DFT (PBEsol) predicts that TlCdZnAgS4 (space group Aem2) (remark: doubtful: the gap is so narrow that the bands may be inverted) has a m_e* of 0.05 m_0.
rVV10 gives C6H13ClN2 (space group Cmc21) (at 3 GPa) (remark: doubtful: two programs disagree under rVV10) a m_e* of 1.05 m_0.
r2SCAN meta-GGA predicts that Ca4H6BrCl (space group C2/m) (uniaxial [010] strain of +1.5%) (remark: doubtful) has a m_e* of 0.60 m_0.
DFT-LDA gives Ga3AlS4Cl4 (space group Cm) a m_e* of 0.36 m_0.
DFT-LDA gives Sc4AgLi3Se8 (space group P-3m1) a m_e* of 0.39 m_0.
HSE06 hybrid DFT predicts that ScCuHf2N4 (space group Cmcm) has a m_e* of 0.46 m_0.
EV93 gives CsIF (space group I4/mmm) a m_e* of 1.28 m_0.
DFT (PBEsol) predicts that Ti2P2O9 (space group P21/c) (+1.6% uniaxial strain along [010], other dimensions held) (remark: doubtful) has a m_e* of 4.76 m_0.
r2SCAN meta-GGA predicts that Cd3PbS4 (space group Pm) (+0.75% (001) biaxial strain) has a m_e* of 0.31 m_0.
r2SCAN+D4 predicts that C8H8N2O2 (space group C2/c) (at 4.5 GPa) has a m_e* of 1.39 m_0.
r2SCAN meta-GGA predicts that Mg2AsBiO6 (space group R3) has a m_e* of 0.75 m_0.
mBEEF gives InS (space group Pnnm) (shear strain of +4.5% between the [010] and [001] directions) a m_e* of 0.41 m_0. Experiment gives unstrained InS (orthorhombic, Pnnm) an electron mass of 0.4 m_e.